LuNi2Si3 in I4/mmm, #139 / PET-OMat-S (machine-learned potential) / lowest optical phonon at the zone centre (negative if imaginary) 76.34 cm⁻¹
CsLi2Cl3 in P-4m2, #115 / DFT (LDA) / lowest optical phonon at the zone centre (negative if imaginary) 73.60 cm⁻¹
ZrAgSi2 in P4/nmm, #129 / DFT-PBEsol / lowest optical phonon at the zone centre (negative if imaginary) 77.17 cm⁻¹
BaLa2Co in R-3m, #166 / DFT-PBEsol / lowest optical phonon at the zone centre (negative if imaginary) 24.88 cm⁻¹
Hg3SnSeTe3 in R3m, #160 / DFT-PBEsol / lowest optical phonon at the zone centre (negative if imaginary) 17.02 cm⁻¹
C16H22O8 in P-1, #2, 3 GPa / HSE06+D3(BJ) / lowest optical phonon at the zone centre (negative if imaginary) 69.38 cm⁻¹
W3VN4 in Fmm2 / SevenNet-l3i5 (machine-learned potential) / lowest optical phonon at the zone centre (negative if imaginary) 31.30 cm⁻¹
MgZn5Se2Te4 in P3m1, #156 / PET-OMat-S (machine-learned potential) / lowest optical phonon at the zone centre (negative if imaginary) 24.20 cm⁻¹
HfFe4Cu in F-43m, #216 / hybrid DFT (HSE06) / lowest optical phonon at the zone centre (negative if imaginary) 122.9 cm⁻¹
Zr3VCN3 in P4/mmm, #123 / MACE-MPA-0 (machine-learned potential) (remark: not the ground state) / lowest optical phonon at the zone centre (negative if imaginary) 112.2 cm⁻¹
Nb2Ge in I4/mmm, #139 / DFT-PBEsol / lowest optical phonon at the zone centre (negative if imaginary) 183.0 cm⁻¹
ordered W0.5Mo0.5O3 in P4/mmm, #123 / PET-OMAD-S (machine-learned potential) / lowest optical phonon at the zone centre (negative if imaginary) -289.8 cm⁻¹
Ti5Zn2Al in I4/mmm, #139 / DFT-PBEsol / lowest optical phonon at the zone centre (negative if imaginary) 148.8 cm⁻¹
TiVGe in P-62m, #189 / PET-OMat-S (machine-learned potential) / lowest optical phonon at the zone centre (negative if imaginary) 131.5 cm⁻¹
Cu3TeS3F in R3m, #160 / DFT (r2SCAN) / lowest optical phonon at the zone centre (negative if imaginary) 39.45 cm⁻¹
In2Al2N3Sb in R3m, #160 / PET-OMat-S (machine-learned potential) / lowest optical phonon at the zone centre (negative if imaginary) 25.94 cm⁻¹
CaLaAuCu in F-43m, #216 / DFT-PBEsol / lowest optical phonon at the zone centre (negative if imaginary) 56.98 cm⁻¹
LaPt4CuGa2 in C2/m / SevenNet-l3i5 (machine-learned potential) / lowest optical phonon at the zone centre (negative if imaginary) 45.51 cm⁻¹
ordered Sr0.5Ca0.5CuAs in P-3m1, #164 / PET-OMAD-S (machine-learned potential) / lowest optical phonon at the zone centre (negative if imaginary) 81.30 cm⁻¹
CoLi7 in Fm-3m / DFT-PBEsol (remark: not the ground state) / lowest optical phonon at the zone centre (negative if imaginary) 97.30 cm⁻¹
Sc3BiO7 in Cmcm, #63 / SevenNet-0 (machine-learned potential) / lowest optical phonon at the zone centre (negative if imaginary) -129.2 cm⁻¹
Lu3As2Se in P-3m1, #164 / SevenNet-l3i5 (machine-learned potential) / lowest optical phonon at the zone centre (negative if imaginary) 59.96 cm⁻¹
MgAgCl3 in P-31m, #162 / PET-OMAD-S (machine-learned potential) / lowest optical phonon at the zone centre (negative if imaginary) 34.73 cm⁻¹
PbSn4Se5 in C2/m / SevenNet-l3i5 (machine-learned potential) / lowest optical phonon at the zone centre (negative if imaginary) -35.89 cm⁻¹
C4H10Se in P2_1, #4, 4 GPa / rVV10 / lowest optical phonon at the zone centre (negative if imaginary) 48.35 cm⁻¹
C5H9NO3S in P1, #1 / r²SCAN+D3(BJ) / lowest optical phonon at the zone centre (negative if imaginary) 76.25 cm⁻¹
XeF4 in I4/m, #87 / PET-MAD-S 1.6+D3(BJ) (machine-learned potential) / lowest optical phonon at the zone centre (negative if imaginary) 116.7 cm⁻¹
Pd3Cu4 in Immm, #71 / EAM (force field) (remark: doubtful: it relaxed to a cell whose proportions differ from the given one's by over 8%) / lowest optical phonon at the zone centre (negative if imaginary) 47.72 cm⁻¹
Cd3InTa2Pd18 in I4mm, #107 / PET-OMAD-S (machine-learned potential) / lowest optical phonon at the zone centre (negative if imaginary) 60.28 cm⁻¹
Hg3Zn3S2Se4 in Cm, #8 / Stillinger-Weber (force field) / lowest optical phonon at the zone centre (negative if imaginary) 50.11 cm⁻¹
ordered Na0.5Li0.5VS2 in P-3m1, #164 / PET-OMAD-S (machine-learned potential) / lowest optical phonon at the zone centre (negative if imaginary) 64.91 cm⁻¹
LaGaH4F2 in I4/mmm / SevenNet-0 (machine-learned potential) / lowest optical phonon at the zone centre (negative if imaginary) -108.7 cm⁻¹